{"formula": "Ti2FeRu", "sg": "Fm-3m", "xc": "DFT (r2SCAN)", "nearest neighbours (Ti–Fe) [Å]": 2.61, "nearest neighbours (Ti–Ru) [Å]": 2.61}
{"formula": "TaVGaC", "sg": "P-6m2", "xc": "DFT (r2SCAN)", "resistivity times mean free path along worst axis [×10⁻¹⁶ Ω m²]": 61.4}
{"formula": "Pb4LaSb3O13", "sg": "R3m", "xc": "DFT (r2SCAN)", "volume [Å³ per atom]": 15.1}
{"formula": "K3Pb2NbS6", "sg": "C2/m", "xc": "r2SCAN+rVV10", "electron mass (at 2° from a) [m_e]": 2.7, "electron mass (along b) [m_e]": 3.0, "electron mass (at 2° from the normal to the ab plane) [m_e]": 6.6}
{"formula": "CrMn3N", "sg": "Pmn21", "xc": "DFT (r2SCAN)", "elastic constant (C44) [GPa]": 79.4, "elastic constant (C55) [GPa]": 71.3, "elastic constant (C66) [GPa]": 56.4}
{"formula": "Cs2Pd3USe6", "sg": "Fmmm", "xc": "r2SCAN+rVV10", "net moment [μB per atom]": 0.17}
{"formula": "L12 hafnium trialuminide", "sg": "Pm-3m", "xc": "DFT (r2SCAN)", "wavelength (dip in reflectance) [nm]": 570, "reflectance (dip in reflectance) [%]": 45}
{"formula": "Pt3Cu2Ga", "sg": "Cmmm", "xc": "DFT (r2SCAN)", "states at the Fermi level [per eV per atom]": 0.31}
{"formula": "BaAl2Se4", "sg": "Cccm", "xc": "r2SCAN+rVV10", "mean electron mass [electron masses]": 0.56}
{"formula": "Hg2(H2S)(SH)", "sg": "P1", "xc": "r2SCAN+rVV10", "energy of formation [eV per atom]": -0.04}
{"formula": "Rh2RuO6", "sg": "P42/mnm", "xc": "DFT (r2SCAN)", "mean Bader basin volume (Rh) [Å³]": 10.9, "mean Bader basin volume (Ru) [Å³]": 10.2, "mean Bader basin volume (O) [Å³]": 10.2}
{"formula": "RbPuMo2O8", "sg": "P-3m1", "xc": "r2SCAN shifted to the HSE06 gap", "refractive index at 589 nm (across c)": 1.96, "refractive index at 589 nm (along c)": 1.92}
{"formula": "K3CeU2Te6", "sg": "C2/m", "xc": "r2SCAN+rVV10", "mean Bader charge (K) [e]": 0.79, "mean Bader charge (Ce) [e]": 1.70, "mean Bader charge (U) [e]": 1.73, "mean Bader charge (Te) [e]": -1.26}
{"formula": "CsIn7S9", "sg": "Pmmn", "xc": "r2SCAN+rVV10", "energy above hull [meV/atom]": 0.0, "cohesive energy [eV/atom]": 3.63, "density [g/cm³]": 4.65}
{"formula": "SrNiPdP2", "sg": "I-4m2", "xc": "DFT (r2SCAN)", "wavelength (dip in reflectance) [nm]": 520, "reflectance (dip in reflectance) [%]": 38}
{"formula": "Pd2F5", "sg": "C2/c", "xc": "DFT (r2SCAN)", "net moment [μB per atom]": 0.00}